First-principles data

PET-OMat-S (machine-learned potential) predicts that TaW3 (Ama2, no. 40) has a minimum optical phonon frequency ω_min at the Γ point (imaginary modes negative) of 98.69 cm^-1. PET-OMat-S (machine-learned potential) predicts that NbZr2CN2 (Immm, no. 71) has a minimum optical phonon frequency ω_min at the Γ point (imaginary modes negative) of 157.3 cm^-1. GFN1-xTB (tight binding) gives GeSi2 (I-4m2) a minimum optical phonon frequency ω_min at the Γ point (imaginary modes negative) of 82.54 cm^-1. PBEsol predicts that NiAg2Zn (P4/mmm, no. 123) has a minimum optical phonon frequency ω_min at the Γ point (imaginary modes negative) of 104.6 cm^-1. SevenNet-0 (machine-learned potential) gives Hf3Co4Ni2Si6 (F222, no. 22) a minimum optical phonon frequency ω_min at the Γ point (imaginary modes negative) of 41.70 cm^-1. PBEsol predicts that delafossite CuRhO2 (R-3m) (-1.5% biaxial strain in the (0001) plane) has a minimum optical phonon frequency ω_min at the Γ point (imaginary modes negative) of 136.4 cm^-1. MACE-MPA-0 (machine-learned potential) predicts that Cs4InVP4 (I222) has a minimum optical phonon frequency ω_min at the Γ point (imaginary modes negative) of 39.98 cm^-1. PBE+D3(BJ) predicts that YLuCl6 (C2, no. 5) (+1% strain applied along the [100] axis) has a minimum optical phonon frequency ω_min at the Γ point (imaginary modes negative) of 48.81 cm^-1. MACE-MPA-0 (machine-learned potential) gives Ga2SiO5 (Pnma, no. 62) a minimum optical phonon frequency ω_min at the Γ point (imaginary modes negative) of 84.63 cm^-1. r2SCAN gives Si9Ge3N16 (P1, no. 1) ((100) plane strained biaxially by -1%) a minimum optical phonon frequency ω_min at the Γ point (imaginary modes negative) of 158.0 cm^-1, an average ε∞ of 4.177 and a long-wavelength refractive index n∞ averaged over polarisation directions of 2.044. SevenNet-0 (machine-learned potential) predicts that L10 FePt ((001) plane strained biaxially by -1%) has a minimum optical phonon frequency ω_min at the Γ point (imaginary modes negative) of 95.75 cm^-1. PBEsol gives rock salt ScN (Fm-3m, no. 225) (shear strain of +1.12% between the [110] and [001] directions) a minimum optical phonon frequency ω_min at the Γ point (imaginary modes negative) of 301.2 cm^-1.